Calculated properties

Compound  Symmetry  System  Theory  Distance from Au to its farthest first-shell neighbor [Å]  Average transverse strain [%]
orthorhombic AuTe2I  Pmma  uniaxial [001] strain of +0.5%  DFT (r2SCAN)  2.713  -0.183